Calculated properties

RbSb3Se5 [P2_1/c, No. 14] by r²SCAN+rVV10 -> me* at 7° from a 0.32 mₑ, electron effective mass along a direction 7° from the reciprocal axis c* 0.60 mₑ, me* along b 1.7 mₑ